First-principles data

MoClF2 (I4_1/amd, no. 141) (transition: Néel) was studied in PBE force theorem, Monte Carlo, where its antiferromagnetic ordering temperature T_N (force theorem) equals 242 K. Tb2Ir2Al (Immm, no. 71) was studied in r2SCAN meta-GGA (remark: 4f moments left out), where its net spin moment equals 0.0 μB per atom. Within DFT (PBEsol), SmGa (Cmcm, no. 63) is found to have a Hubbard-I promotion energy of an f electron into empty conduction states of 5.1 eV. Within HSE06 hybrid DFT, AuScO2 (P63/mmc) is found to have a computed E_g^dir of 3.01 eV and a density ρ of 8.22 g/cm³. Ba2FeO4 (P2_1/c, no. 14) was studied in r2SCAN meta-GGA, where its density ρ equals 5.54 g/cm³ and its cohesive energy per atom equals 5.31 eV atom⁻¹. Within r2SCAN meta-GGA, RbCd4S4Cl (P3m1, no. 156) is found to have a mean atomic volume of 27 Å³ per atom. PdS2 (Cc) was studied in r2SCAN+rVV10, where its density ρ equals 4.83 g/cm³ and its cohesive energy per atom equals 3.86 eV atom⁻¹. Experiment gives PdS2 (Pbca) a density of 4.91 g/cm³. Within r2SCAN+U, Ba3Fe4CrO12 (C2, no. 5) is found to have a mean atomic volume of 16 Å³ per atom. Within r2SCAN meta-GGA, CoRuBe2 (Fm-3m, no. 225) is found to have a maximum local moment m_max of 1.51 Bohr magnetons, a saturation magnetic polarisation J_s of 0.00 T, a magnitude of the spin polarisation of the Fermi-level density of states of 0.0 % and a ferromagnetic stabilization energy relative to the lowest competing magnetic order of -14 meV per magnetic atom. Within r2SCAN+rVV10, Cd3GaSb3 (P2_1/c, no. 14) is found to have a computed energy band gap of 0.2 eV. BaNpO3 (Pnma) was studied in DFT (PBE), where its ΔH_f equals -3.0 eV atom⁻¹. Ac2C2Te (C2/m, no. 12) was studied in r2SCAN meta-GGA, where its net spin moment equals 0.0 μB per atom.